Computed values

CrCuBaTe3 (No. 11) by HISS → magnetic moment 0.50 μB per atom
CdO (Fm-3m), Te substituting for Cd, 12.5% Te by OFR2 → density of states N(E) averaged over approximately E_F ± 0.4 eV 0.098 states/eV per atom
Fe2UP2 (No. 139), cobalt-for-iron substitution (Co_Fe), 1 in 10 by PBEsol → lattice constant a 3.748 Å, c-axis length 9.259 Å, average nearest-neighbor distance at the 4-coordinate dopant site 2.217 Å, change in average atomic volume 0.031 %
AgBS2 (No. 161), antimony-for-sulfur substitution (Sb_S) (4-fold site), 1 in 12 by r2SCAN → calculated largest spacing between adjacent energy levels near the Fermi level 1.370 eV, calculated gap between the highest occupied and lowest unoccupied levels 0.000 eV
AgC4N3 (No. 46), germanium-for-nitrogen substitution (Ge_N) (site 1 of 2), 1 in 12 by SevenNet-0+D3(BJ) (machine-learned potential) (remark: doubtful: it relaxed to a cell whose proportions differ from the given one's by over 8%) → substitution energy E_sub 1.91 eV
VTeSe4 (C2/m), sheet, 2 layers by rVV10 → cleaving energy 0.42 J m⁻²
MoV6, (100) thin film, about 9 Å thick ({332} on the underlying cubic axes) by r2SCAN → density of states N(E) averaged over approximately E_F ± 0.2 eV 1.281 states/eV per atom
Rb2SiS3 (No. 12), selenium-for-sulfur substitution (Se_S) (site 1 of 3), 4.17% Se by HSE06 → lattice parameter b 6.944 Å, c-axis length 9.755 Å, average nearest-neighbor distance at the 2-coordinate dopant site 2.341 Å, change in average atomic volume 0.574 %
ordered Ga0.8Al0.2As (No. 44) by PBEsol → harmonic average of the effective mass of holes over crystal directions 0.100 mₑ
Pd9V2Y (No. 123), indium-for-palladium substitution (In_Pd) (site 2 of 4), 1 in 18 by r2SCAN → spin polarization near E_F 57.46 %, total spin moment m_s of the cell 7.471 Bohr magnetons, largest on-site spin moment 1.921 Bohr magnetons
Y2Mg4Ca3 (No. 164) by PET-OMAD-S (machine-learned potential) → lowest ω_opt(Γ) (< 0 if imaginary) 69.13 cm⁻¹
NbTi2Sb, (110) thin film, about 10 Å thick (on the ordered crystal's own axes), with P for the outermost Sb by r2SCAN → work function 4.03 eV